DFT results

the gas-phase dissociation In(vinyl) → In + C2H3 was studied in ωB97M-V//ωB97X-D3(BJ) (remark: not checked against measurements), where its BDE(0 K) equals 2.58 eV. the gas-phase dissociation GaMe(vinyl) → GaMe + C2H3 was studied in CCSD(T)//ωB97X-D3(BJ) (remark: not checked against measurements), where its BDE(0 K) equals 1.73 eV. the unimolecular decomposition of GeFI₃(g) to GeI₃(g) and F(g) was studied in r2SCAN-D4//ωB97X-D3(BJ) (remark: not checked against measurements), where its BDE(0 K) equals 4.68 eV. the gas-phase dissociation nBuSH → CH3CH2CH2CH2S + H (parent molecule: 1-butanethiol) was studied in CCSD(T)//ωB97X-D3(BJ) (remark: not checked against measurements), where its BDE(0 K) equals 3.67 eV. Within B2GP-PLYP-D3(BJ)//ωB97X-D3(BJ), the unimolecular decomposition of SnH₂Cl(g) to SnHCl(g) and H(g) (remark: not checked against measurements) is found to have a BDE(0 K) of 1.47 eV. Within B2GP-PLYP-D3(BJ)//ωB97X-D3(BJ), the gas-phase dissociation CF3OCHF2 → CHF2OCF2 + F (parent molecule: difluoromethyl trifluoromethyl ether) (remark: not checked against measurements) is found to have a BDE(0 K) of 5.31 eV. the gas-phase dissociation AlH3(NCMe) → AlH2(NCMe) + H (NCMe: acetonitrile) was studied in ωB97M-V//ωB97X-D3(BJ) (remark: not checked against measurements), where its BDE(0 K) equals 3.41 eV. Within ωB97M-V//ωB97X-D3(BJ), the gas-phase dissociation MeC≡CMe → CH3CCCH2 + H (parent molecule: 2-butyne) (remark: not checked against measurements) is found to have a BDE(0 K) of 3.81 eV. Within PBE0-D3(BJ)//ωB97X-D3(BJ), gas-phase GeH₃(SH) fragmentation yielding GeH₃ and SH (remark: not checked against measurements) is found to have a BDE(0 K) of 3.27 eV. Within B2GP-PLYP-D3(BJ)//ωB97X-D3(BJ), gas-phase Al(NCO)₂ fragmentation yielding Al(NCO) and NCO (remark: not checked against measurements) is found to have a BDE(0 K) of 3.37 eV. Within r2SCAN-D4//ωB97X-D3(BJ), the gas-phase dissociation MgEt(OH) → MgEt + OH (remark: not checked against measurements) is found to have a BDE(0 K) of 4.51 eV. the unimolecular decomposition of AlH₂(OSiH₃)(g) to AlH(OSiH₃)(g) and H(g) was studied in PBE0-D3(BJ)//ωB97X-D3(BJ) (remark: not checked against measurements), where its BDE(0 K) equals 3.37 eV.